crystal	space group	functional	volume [Å³/atom]
LuAsO3	R3m	DFT-r2SCAN	16.5